HISS+SOC run on AlGaIn6As8 (space group R3m, no. 160), lattice fixed to that of In6GaAlP8 finished: calculated energy gap = 1.13 eV